Calculated properties

Hf<sub>3</sub>NbO<sub>8</sub> (space group P-4m2, no. 115) was studied in PBE, where its lattice constant a equals 3.596 Å, its c-axis length equals 10.43 Å, its D<sub>calc</sub> equals 9.311 g cm⁻³, its mean NN distance equals 2.062 Å, its minimum distance from Hf to its nearest neighbors equals 2.067 Å and its first-shell Hf bond distance (max.) equals 2.068 Å.

Within PBEsol, Zr<sub>2</sub>VRu<sub>3</sub>Si<sub>3</sub> (space group Amm2, no. 38) (-1.5% uniaxial strain along [100]) is found to have a lattice constant a of 3.583 Å, a lattice parameter b of 11.15 Å, a c-axis length of 6.649 Å, a D<sub>calc</sub> of 7.761 g cm⁻³, a mean NN distance of 2.501 Å and a minimum distance from Zr to its nearest neighbors of 2.725 Å.

Ca3AsSb (space group Pmm2) (+1% biaxial strain in the (001) plane) was studied in PBE, where its lattice constant a equals 4.841 Å, its lattice parameter b equals 5.340 Å, its c-axis length equals 7.191 Å, its D<sub>calc</sub> equals 2.831 g cm⁻³, its mean NN distance equals 3.018 Å and its minimum distance from As to its nearest neighbors equals 2.963 Å.

SnSi5 (space group P3m1) (+1% biaxial strain in the (0001) plane) was studied in PBE, where its lattice constant a equals 4.042 Å, its c-axis length equals 9.809 Å, its D<sub>calc</sub> equals 3.101 g cm⁻³, its mean NN distance equals 2.407 Å, its minimum distance from Sn to its nearest neighbors equals 2.539 Å and its first-shell Sn bond distance (max.) equals 2.621 Å.

Mn<sub>6</sub>IrPt (space group P-6m2, no. 187) was studied in PBE, where its lattice constant a equals 5.197 Å, its c-axis length equals 4.040 Å, its D<sub>calc</sub> equals 12.60 g cm⁻³, its mean NN distance equals 2.434 Å, its minimum distance from Ir to its nearest neighbors equals 2.591 Å and its first-shell Ir bond distance (max.) equals 2.602 Å.

In<sub>2</sub>GeSiO<sub>7</sub> (space group Cm, no. 8) (+3% biaxial strain in the (001) plane) was studied in r2SCAN, where its lattice constant a equals 6.857 Å, its lattice parameter b equals 9.009 Å, its c-axis length equals 4.712 Å, its D<sub>calc</sub> equals 5.200 g cm⁻³, its mean NN distance equals 1.764 Å and its minimum distance from O to its nearest neighbors equals 1.617 Å.

Within PBEsol, a free-standing 2D crystal of Hf<sub>2</sub>TiSnS<sub>8</sub> is found to have a lattice constant a of 3.551 Å, a lattice parameter b of 12.38 Å, a mean NN distance of 2.479 Å, a vertical distance between the top and bottom atoms of 3.110 Å, a minimum distance from S to its nearest neighbors of 2.372 Å and a first-shell S bond distance (max.) of 2.630 Å.

Within PBEsol, CdCrMnO<sub>4</sub> (space group C2/c, no. 15) is found to have a lattice constant a of 8.255 Å, a lattice parameter b of 8.539 Å, a c-axis length of 6.020 Å, a D<sub>calc</sub> of 5.888 g cm⁻³, a mean NN distance of 1.962 Å and a conventional unit cell angle β of 131.1 deg.

Sn<sub>2</sub>CGe (space group R3m, no. 160) (+2.25% biaxial strain in the (0001) plane) was studied in LDA, where its lattice constant a equals 3.958 Å, its c-axis length equals 19.46 Å, its D<sub>calc</sub> equals 6.075 g cm⁻³, its mean NN distance equals 2.316 Å, its minimum distance from Ge to its nearest neighbors equals 2.535 Å and its first-shell Ge bond distance (max.) equals 2.614 Å.

Within PBEsol, ordered SnGe<sub>0.5</sub>Si<sub>1.5</sub>N<sub>4</sub> (space group Pm, no. 6) (+0.75% biaxial strain in the (001) plane) is found to have a lattice constant a of 7.978 Å, a lattice parameter b of 3.119 Å, a c-axis length of 7.970 Å, a D<sub>calc</sub> of 4.781 g cm⁻³, a mean NN distance of 1.803 Å and a minimum distance from Ge to its nearest neighbors of 1.811 Å.

Within LDA, ordered Mg<sub>0.75</sub>Cd<sub>0.125</sub>Zn<sub>0.125</sub>Se (space group Cmmm, no. 65) (+1% biaxial strain in the (100) plane) is found to have a lattice constant a of 7.595 Å, a lattice parameter b of 21.88 Å, a c-axis length of 3.847 Å, a D<sub>calc</sub> of 4.962 g cm⁻³, a mean NN distance of 2.688 Å and a minimum distance from Zn to its nearest neighbors of 2.616 Å.

Ru2WNbO8 (space group P2/m) (under biaxial strain of +0.8% in the (100) plane) was studied in PBE, where its lattice constant a equals 4.771 Å, its lattice parameter b equals 2.938 Å, its c-axis length equals 9.715 Å, its D<sub>calc</sub> equals 7.402 g cm⁻³, its mean NN distance equals 1.992 Å and its minimum distance from Nb to its nearest neighbors equals 2.002 Å.

Within PBEsol, AlB<sub>2</sub>N<sub>2</sub>P (space group Imm2, no. 44) (remark: doubtful: the k-mesh, or the interpolation on it, may be too coarse) is found to have a lattice constant a of 2.558 Å.

Within PBE+U, CsMnNiF<sub>5</sub> (space group C2/c, no. 15) is found to have a lattice constant a of 8.811 Å, a lattice parameter b of 10.56 Å, a c-axis length of 6.774 Å and a conventional unit cell angle β of 124.6 deg.

AuIn2Sb2 (space group P-3m1) was studied in PBE (remark: doubtful: the cell's symmetry or starting geometry may have kept it from a lower structure), where its lattice constant a equals 3.412 Å and its c-axis length equals 25.56 Å.

Within r2SCAN, Nb3CN2 (space group C2/m) (+3.6% uniaxial strain along [001]) is found to have a lattice constant a of 16.21 Å, a lattice parameter b of 3.104 Å, a c-axis length of 5.643 Å, a D<sub>calc</sub> of 7.952 g cm⁻³, a mean NN distance of 2.194 Å and a minimum distance from C to its nearest neighbors of 2.181 Å.